Calculated properties

- gaseous Si(NH2)(NMe2), name: amido(dimethylamido)silicon: binary-encounter-Bethe (BEB) theory on Hartree-Fock orbitals with an ωB97M-V threshold (remark: not checked against measurements) total electron impact ionisation cross-section at 10 eV 0.435 Å², total electron impact ionisation cross-section at 12 eV 1.24 Å², total electron impact ionisation cross-section at 15 eV 2.61 Å², total electron impact ionisation cross-section at 20 eV 5.38 Å², total electron impact ionisation cross-section at 30 eV 9.53 Å², total electron impact ionisation cross-section at 50 eV 12.9 Å²
- amorphous In-Ga-Zn-O (In:Ga:Zn = 10:1:1), In atom (bonded to 6 O; 3.87 Å from the defect) at interstitial H (charge -1; as a hydroxyl; nearest metals Ga at 2.4 Å, In at 2.4 Å, Zn at 2.6 Å, In at 2.8 Å and In at 3.1 Å): LAK on r2SCAN geometries (remark: such values missed their lab check, which had only other elements; a learned potential made the glass; metals trap two of the electrons, and in HSE06 such forms are almost never as stable as charge +1; includes a lasting rearrangement of the glass) ¹¹⁵In quadrupolar coupling constant C_Q -154 MHz
- amorphous Si$_3$N$_4$ with 4.3 NH$_2$ and 4.3 NH per 100 Å² of surface, tricarbonyl(trimethylenemethane)ruthenium adsorbed on a full inhibitor layer of hexafluoroacetylacetone (enol) (bound by Hhfac + NH2* → C5HO2F6* + NH3; 1.7 per nm²), less one molecule per cell,, A = 1.16 nm² per cell: ωB97M-V//r2SCAN+rVV10 (remark: not checked against measurements; one patch of a glass that a learned potential made; the slab has a lower form) molecular adsorption energy (negative if bound) -0.83 eV
- Al$_2$SiO$_5$ glass, reaction Si-O + NH3 → Si-NH2 + H-O of one molecule with one Si-O bond, for one 1.57 Å Si–O bond chosen for a low-energy transition state, attacked Si bonded to 4 O, leaving O bonded to 1 Si and 1 Al with a bond angle of 147°: r2SCAN+rVV10 (remark: a learned potential made the glass; other bonds change too) zero-point shift in the energy of the molecular precursor state at the bond (free gas and empty glass as reference) 0.16 eV
- Ni(cyclo[C(CHCH3)CHCHCHCH]) adsorbed on Ni-terminated δ-Ni2Si(100) (axes b < a < c): rev-vdW-DF2 (remark: this method missed its lab check) E$_f$ [reference phases: Ni(s), CH$_4$(g), H$_2$(g)] 5.10 eV
- Co$_2$YSi$_2$ (space group I4/mmm, #139): r2SCAN + SOC + Boltzmann transport (remark: the same calculation in r2SCAN missed its lab check) ρ$_a$(673 K), phonon-limited 42.7 μΩ·cm, phonon-limited electrical resistivity along c at 673 K 20.5 μΩ·cm, direction-averaged phonon-limited resistivity at 673 K 31.4 μΩ·cm
- a shorted capacitor of wurtzite Al0.67Sc0.33N (0001) between Zr-ended ZrB2(0001) electrodes, 8 cation planes thick, ordered alloy with zigzag chains of the rarer cation, AlB2-type ZrB2 strained to fit the film, abrupt single-domain model: LDA on r2SCAN+rVV10 geometries (remark: the same calculation in HSE06 missed its lab check; carriers spilled into the film in r2SCAN+rVV10, so barriers and fields reflect a pinned band edge, not the interface) electron barrier height for polarization directed away from the interface -0.37 eV, n-type SBH (polarization into the interface) 0.92 eV, hole Schottky barrier height with polarization pointing away from the interface 3.26 eV, Φ$_p$ (P pointing toward the interface) 1.98 eV
- amorphous In-Ga-Zn-O (In:Ga:Zn = 1:2:1), O atom (bonded to 3 Ga; 3.26 Å from the defect) at interstitial H (charge -1; as H on metal; nearest metals Zn at 1.6 Å, In at 2.2 Å, Ga at 2.2 Å, Ga at 3.3 Å and Zn at 3.6 Å): r2SCAN (remark: not checked against measurements; a learned potential made the glass; usually not the lowest form at this charge; includes a lasting rearrangement of the glass; without the cell's charged background, about 0.2 eV higher per unit of positive charge; with the core hole its sign may differ) initial-state O 1s binding energy relative to the average for oxygen in the defect-free film 0.22 eV, initial-state O 1s core-level binding energy shift relative to the same atom in the defect-free structure 0.02 eV
- amorphous Si$_{40}$C$_{44}$H$_{60}$ (SiC:H, [H] = 42 at.%), reaction Si-H + H2 → Si-H + H2 of one molecule with one Si-H bond, attack at a single representative 1.48 Å bond, on a four-coordinate Si with H at 1.48 Å and C at 1.85, 1.87 and 1.89 Å, departing H bound to 1 Si: PBE0-D3(BJ) on r2SCAN+rVV10 geometries (remark: the glass is a bond-switching model) calculated band gap E$_g$ at Γ of the pristine host (no molecule present) 4.57 eV, calculated E$_g$(Γ) of the cell in the reactant complex 4.57 eV, calculated supercell bandgap at the Γ point in the transition state 4.50 eV, calculated product-state energy gap of the cell at the Gamma point 4.57 eV
- H–Si(100)(2×1) with one Si–H bond per dimer atom, Zr atom (in Cl3Zr; bonded to 3 Cl, and to Si of the surface) of the adsorbed product of the step Si-H* + ZrCl4 → Si-ZrCl3* + HCl, surface concentration Γ = 0.85 nm⁻²: r2SCAN ΔSCF on r2SCAN+rVV10 geometries (remark: not checked against measurements; the product may have lower forms; less sure for a transition metal in a compound) initial-state contribution to the zirconium 3d5/2 chemical shift from zirconium with 4 bonded chlorine neighbours in ZrCl$_4$ vapour -0.64 eV
- α-Al2O3 (space group R-3c), Ge on Al's site, charge -3, Ge relaxed off the site: r2SCAN off-center displacement of Ge 0.70 Å
- Si–Ge oxidation by HO$_2$⁻(aq) in SiGe modeled as the SiH$_2$(GeH$_3$)-GeH$_3$ cluster, explicit solvation by 3 extra waters, 1 molar etchant, oxidation in more than one elementary step: r2SCAN-D4/SMD//B3LYP-D4 (remark: this method missed its lab check; ωB97M-V's barriers for Ge and SiGe are far above those from measured etch rates) free energy of activation ΔG$_{act}$ (25 °C, max. rise from reactants or any prior minimum) 29.0 kJ/mol, log10 of the reaction rate per bond in 1/s from the Eyring equation at 25 °C with 1 M etchant 7.7
- amorphous oxide of In and Zn in the atomic ratio 2:1, O atom (bonded to 2 In and 2 Zn; to 2 In and 1 Zn without the defect; 2.65 Å from the defect) at interstitial H (charge -1; as H on metal; nearest metals In at 1.8 Å, In at 2.1 Å, In at 2.7 Å, Zn at 3.1 Å and Zn at 3.4 Å): r2SCAN (remark: not checked against measurements; a learned potential made the glass; usually not the lowest form at this charge; without the cell's charged background, about 0.2 eV higher per unit of positive charge; with the core hole its sign may differ) initial-state O 1s binding energy relative to the average for oxygen in the defect-free film 0.36 eV, initial-state O 1s core-level binding energy shift relative to the same atom in the defect-free structure 0.20 eV
- perovskite (CaTiO$_3$)_8 cell with 1 H inserted interstitially and Ga occupying 1 of the Ti positions, stress-free P1 structure, lowest-energy arrangement identified: r2SCAN+rVV10 (remark: not checked against measurements) oxygen character of the valence-band-edge states 0.93, fractional contribution of titanium to the conduction band edge 0.96
- vapor-phase elimination of atomic I from SiOI$_2$ to give SiOI: CCSD(T)//ωB97X-D3(BJ) (remark: not checked against measurements) bond cleavage energy at 0 K 2.64 eV
- bond scission of adsorbed NH$_2$N that gives NH$_2$* and N* on iridium (111): RPBE//rev-vdW-DF2 activation barrier relative to the adsorbed reactant 0.66 eV
- amorphous oxide of In and Ga in the atomic ratio 1:1, Ga atom (with a share of the trapped electrons; neighbours O at 1.87, 1.88 and 2.03 Å; nearest metal In at 2.68 Å; 3.89 Å from the defect) at interstitial H (charge -1; as a hydroxyl; nearest metals Ga at 2.4 Å, Ga at 2.5 Å, Ga at 2.5 Å, Ga at 2.8 Å and In at 2.9 Å): HSE06 ΔSCF on r2SCAN geometries (remark: not checked against measurements; a learned potential made the glass; it may ionize in a larger cell; metals trap two of the electrons, and in HSE06 such forms are almost never as stable as charge +1; includes a lasting rearrangement of the glass; without the cell's charged background, about 0.2 eV higher per unit of positive charge) Ga 2p core-level binding energy shift relative to the Ga average in the defect-free film -1.32 eV
- amorphous In-Ga-Zn-O (In:Ga:Zn = 1:3:6), O atom (bonded to 1 In, 1 Ga and 1 Zn; 1.74 Å from the defect) at interstitial H (charge +1; as a hydroxyl; nearest metals Ga at 2.3 Å, Zn at 2.5 Å, In at 2.6 Å, In at 2.9 Å and Ga at 2.9 Å): LAK on r2SCAN geometries (remark: such values missed their lab check; a learned potential made the glass; the sign means little, as η is near 1) nuclear quadrupole coupling constant C_Q of ¹⁷O 4.20 MHz
- ZrO$_2$:Ti (6.25 cat%) in the monoclinic P21/c phase, in-plane lattice fixed to the polar phase's (001) plane at +2% biaxial strain, most stable orientation of this phase, one Zr$_{30}$Ti$_2$O$_{64}$ special quasirandom structure: r2SCAN (remark: not checked against measurements) energy relative to the polar orthorhombic Pca2_1 film -77.0 meV per formula unit
- model 2 of the amorphous HfO$_2$/amorphous SiO$_2$ heterostructure, O atom (bonded to 2 Si at 1.60 to 1.61 Å with an angle of 137°; 6.2 Å into the amorphous SiO2 from the interface) in a stack: HSE06 (remark: one small model of the interface) IAO-derived net atomic charge q(O) in the ground state -0.93 e
- 2H-WS$_2$ (P63/mmc) substitutionally doped with arsenic to 3.7×10²⁰ cm⁻³ (1% of the sulfur sites), layered bulk crystal, periodic neutral dopants, pristine r2SCAN+rVV10 cell, no SOC: r2SCAN on r2SCAN+rVV10 geometries (remark: not checked against measurements) band velocity at the Fermi surface normalized to the undoped band's (corrected for the dopant array's band folding) 0.97, spectral weight retained by the unfolded band at E$_F$ 91 %, As band character at E$_F$ 2.1 %, contribution of the replaced host atom to the band at the Fermi surface before doping 0.3 %
- Si–O bond cleavage in Si(OH)$_3$-OH by H$_3$PO$_4$ with H$_3$O⁺ in aqueous solution, 3 more waters included explicitly, 1 mol dm⁻³ etchant with its components already associated, proceeds associatively: r2SCAN-D4/SMD//B3LYP-D4 (remark: this method missed its lab check; the change with temperature is unreliable) log10 k (Eyring, per bond, k in s⁻¹, 80 °C, 1 M preassociated etchant) 4.7, log10 k (Eyring, per bond, k in s⁻¹, 160 °C, 1 M preassociated etchant) 4.3
- gas-phase dissociative electron attachment e⁻ + BCl3(SMe2) → BCl2(SMe2) + Cl⁻: B2GP-PLYP-D3(BJ)//ωB97X-D3(BJ) (remark: not checked against measurements) minimum energy thermochemically required for the reaction at 0 K 1.19 eV
- single Cu atom on S-deficient freestanding monolayer 1H-TaS$_2$, one S atom removed from the top surface: rev-vdW-DF2 (remark: the same calculation in r2SCAN+rVV10 missed its lab check) depth of the deepest binding site below the free-atom energy (positive if bound) 3.07 eV, penetration transition-state energy vs. free atom -0.32 eV, most favorable site energy measured from bulk copper 0.53 eV, energy relative to bulk Cu at the transition state for passing through 3.28 eV, most favourable site energy, adatom on the perfect sheet taken as zero -0.01 eV, energy change from an adatom on the pristine sheet to the transition state for crossing the sheet 2.74 eV